Crystal, Case, Theory, Remark, Result
P in place of Si at the Σ = 5 (210) symmetric tilt grain boundary (tilt axis [001]) in fluorite NiSi2, one solute atom per 1.30 nm², RPBE, not checked against measurements, segregation energy from a substitutional site in bulk NiSi2 (negative if bound) (most stable site) -0.67 eV
amorphous InGaZnO4 quenched at 3 K/ps, "Ga atom (bonded to 4 O; 3.25 Å from the defect) at interstitial H (charge -1; as H on metal; nearest metals In at 1.8 Å, Ga at 2.7 Å, Zn at 2.9 Å, Ga at 2.9 Å and In at 2.9 Å)", r²SCAN, "not checked against measurements; a learned potential made the glass; usually not the lowest form at this charge; includes a lasting rearrangement of the glass; without the cell's charged background, about 0.2 eV higher per unit of positive charge; with the core hole its sign may differ", initial-state Ga 1s binding-energy shift (relative to its element's mean in the defect-free film) 0.29 eV; initial-state Ga 1s binding-energy shift (relative to the same atom without the defect) 0.00 eV
gaseous Ti(NH2)2(NMe2), name: diamido(dimethylamido)titanium, r²SCAN-D4//ωB97X-D3(BJ), not checked against measurements; a ground state's spin is unsure; the ion is at best metastable, adiabatic electron affinity -0.11 eV; anion vertical detachment energy 0.25 eV
gas-phase dissociative electron attachment e⁻ + Mo(NtBu) → Mo⁻ + NtBu, -, B2GP-PLYP-D3(BJ)//ωB97X-D3(BJ), not checked against measurements; a ground state's spin is unsure; spin-contaminated, thermochemical threshold energy at 0 K 3.16 eV
gaseous [(LiI)2]⁻, "doublet, rearranged, anion of: lithium iodide dimer", ωB97X-D3(BJ), -, lowest Hirshfeld spin population on one I atom 0.00; highest Hirshfeld spin population on one I atom 0.04
reaction AlH(N(CH3)2)* → Al(N(CH3)2)* + H* on Al-terminated RuAl(100), -, rev-vdW-DF2, this method puts whole depositions too far uphill, reaction energy (each species adsorbed separately) 0.63 eV
"bare Si(100), with buckled dimers (p(2×2))", "Si atom (bonded to 4 O) of intact adsorbed Si(OEt)4, coverage 0.85 per nm²", HSE06 ΔSCF on r²SCAN+rVV10 geometries, "its lab check passed, but had no case like this; at best metastable, as a reacted form is lower", "core-level Si 2p3/2 binding energy (from the vacuum level of the adsorbate-free surface, calibrated to one measured line) 108.43 eV; core-level Si 2p3/2 binding-energy shift (relative to the substrate's own line) 4.14 eV"
reaction Al(CH3CH(CH2)CH3)(CH2CHCH2)* → Al(CH3CH(CH2)CH3)* + CH2CHCH2* on Al/Ir-terminated IrAl(110), -, harmonic transition-state theory on r²SCAN+rVV10//rev-vdW-DF2, the same calculation in rev-vdW-DF2 missed its lab check on barriers, "log10 of the forward rate constant in s⁻¹ (200 °C) 10.0; log10 of the forward rate constant in s⁻¹ (300 °C) 10.5; log10 of the forward rate constant in s⁻¹ (400 °C) 10.9; log10 of the backward rate constant in s⁻¹ (300 °C, per site at unit coverages) 5.6"